According to r2SCAN+rVV10, GdH2Cl [R-3m] has an E_f of -1.41 eV atom⁻¹.
According to r2SCAN, the lanthanum hafnium nitride LaHfN3 [Pmmn] has a density of 8.21 g/cc, a formation energy ΔEcp relative to the most competing phases of 240 meV per atom and an atomization energy per atom of 6.25 eV atom⁻¹.
According to r2SCAN+U, Cr2SnO8 [C2/m] has a magnetic moment per atom of 0.00 Bohr magnetons per atom.
At the PBEsol+DMFT at 600 K with a fixed double counting level, ThMnCo4 [P-6m2] (double counting: fixed, kelvin: 600) shows a magnetic-ion PDOS normalized to the total DOS at the poorer DMFT gap edge (0 when the gap is absent or determined by a wide band) of 0.0 %.
At the PBE level, L10 NiPt shows a volume of 13.4 A^3/atom.
At the r2SCAN+rVV10 level, TlSn2SbO8 [Imm2] shows a K0 of 189 GPa.
According to PBE, intermetallic Ca2Pb [Pnma] has a volume of 33.0 A^3/atom.
According to r2SCAN, the yttrium tantalum oxide YTaO4 [I41/amd] has a K0 of 138 GPa.